Computed values

SiOCH, modeled as methylated amorphous SiO2 with 2.8 Si-CH3 and 1.4 OH per nm², reaction O-H* + Ru(tmm)(CO)3 → O-Ru(CO)3(tmm·H)* (Ru(tmm)(CO)3 = tricarbonyl(trimethylenemethane)ruthenium) at a full inhibitor layer of methanesulfonic acid (bound by MeSO3H + OH* → CH3SO3* + H2O; 0.7 per nm²), in-plane cell area 1.45 nm², pressure of the gas 10 Pa | transition-state theory on rev-vdW-DF2//r2SCAN+rVV10 (remark: not checked against measurements; one patch of a glass that a learned potential made; the product can fall back, so it assumes a further step that takes 1 s; the slab may have a lower form; with estimated vibrations) | common logarithm of the net per-site reaction rate in s⁻¹ at 150 °C, competition from other reactions ignored: -27.5 | common logarithm of the net per-site reaction rate in s⁻¹ at 250 °C, competition from other reactions ignored: -24.9 | common logarithm of the net per-site reaction rate in s⁻¹ at 350 °C, competition from other reactions ignored: -23.2
OH-terminated amorphous Al2O3 (7.2 OH nm⁻²), reaction [C2F3O2]* + MoO2Cl2 → Cl* + [C2F3O2]MoO2Cl* at a full inhibitor layer of CF3COOH (bound by CF3COOH + OH* → C2O2F3* + H2O; 3.6 per nm²), less one molecule per cell,, in-plane cell area 1.11 nm², pressure of the gas 10 Pa | transition-state theory on r2SCAN+rVV10 (remark: not checked against measurements; in the adsorbed product the ligand only bridges to the surface; one patch of a glass that a learned potential made; the product can fall back, so it assumes a further step that takes 1 s; the slab has a lower form; with estimated vibrations) | common logarithm of the net per-site reaction rate in s⁻¹ at 250 °C, competition from other reactions ignored: -16.8 | common logarithm of the net per-site reaction rate in s⁻¹ at 400 °C, competition from other reactions ignored: -16.3 | common logarithm of the net per-site reaction rate in s⁻¹ at 550 °C, competition from other reactions ignored: -16.0
non-crystalline Si3N4 with 4.3 NH2 and 4.3 NH groups per square nanometre and MoOF3 grafted onto N by reaction of MoOF4 with a surface N-H group (HF released), reaction MoOF3* + H2 → MoHOF2* + HF, in-plane cell area 1.16 nm², pressure of the gas 10 Pa | transition-state theory on rev-vdW-DF2//r2SCAN+rVV10 (remark: not checked against measurements; an unconfirmed saddle; its edge-sharing tetrahedra may be unusually reactive; one patch of a glass that a learned potential made; the slab has a lower form; with estimated vibrations) | common logarithm of the net per-site reaction rate in s⁻¹ at 150 °C, competition from other reactions ignored: -14.3 | common logarithm of the net per-site reaction rate in s⁻¹ at 250 °C, competition from other reactions ignored: -10.8 | common logarithm of the net per-site reaction rate in s⁻¹ at 350 °C, competition from other reactions ignored: -8.4 | common logarithm of the net per-site reaction rate in s⁻¹ at 450 °C, competition from other reactions ignored: -6.7
pristine Cu(111), reaction pyrrole → C4H4N* + H* (by C-H scission), in-plane cell area 0.88 nm², pressure of the gas 10 Pa | transition-state theory on optB88-vdW//r2SCAN+rVV10 (remark: r2SCAN+rVV10 missed its lab check on sticking probabilities; assumes that the H is carried off; with estimated vibrations) | common logarithm of the net per-site reaction rate in s⁻¹ at 150 °C, competition from other reactions ignored: -7.9 | common logarithm of the net per-site reaction rate in s⁻¹ at 250 °C, competition from other reactions ignored: -6.2 | common logarithm of the net per-site reaction rate in s⁻¹ at 350 °C, competition from other reactions ignored: -5.0 | common logarithm of the net per-site reaction rate in s⁻¹ at 450 °C, competition from other reactions ignored: -4.1